{"formula": "Hf3W2", "sg": "#166", "case": "at the lattice parameters of Ta3W2", "xc": "r²SCAN+SOC", "near-Fermi-level density of states (DOS, window half-width ≈ 0.2 eV) [states/eV per atom]": 0.816}